Computed values

r2SCAN+rVV10 run on lithium iridium hydride Li5Ir4H (space group P63/mmc, #194) finished: ħω_p,max − ħω_p,min = 8.22 eV
r2SCAN+rVV10 run on intermetallic Li2RhIr (space group P-6m2, #187) finished: ħω_p,max − ħω_p,min = 8.02 eV